DD-PBE0 on HSE06 geometries run on zinc blende GaAs [F-43m, #216], Ga_As-V_As pair, charge state 0, total spin 1/2, approximate point group C1 finished: net spin on all the As atoms = 0.37 electrons, net spin on all the Ga atoms = 0.62 electrons
DD-PBE0 on HSE06 geometries run on rutile GeO2 [P42/mnm, #136], As_Ge-H_i pair, charge state +1, total spin 1/2, approximate point group C1 (remark: this charge is never the stable one) finished: net spin on all the As atoms = 0.32 electrons, net spin on all the Ge atoms = 0.05 electrons, net spin on all the H atoms = 0.00 electrons, net spin on all the O atoms = 0.63 electrons
PBEsol on HSE06 geometries run on wurtzite GaN [P63mc, #186], As_N-Mn_Ga pair, q = -1, S = 5/2, approximately C_3v symmetry finished: net spin on all the As atoms = 0.08 electrons, net spin on all the Ga atoms = 0.25 electrons, net spin on all the Mn atoms = 4.17 electrons, net spin on all the N atoms = 0.50 electrons
r²SCAN on HSE06 geometries run on α-quartz SiO2 [P3221], As on Si's site next to Hf on Si's site, charge 0, spin 1/2, about C1 symmetry (remark: this charge is never the stable one) finished: net spin on all the As atoms = 0.42 electrons, net spin on all the Hf atoms = 0.00 electrons, net spin on all the O atoms = 0.56 electrons, net spin on all the Si atoms = 0.02 electrons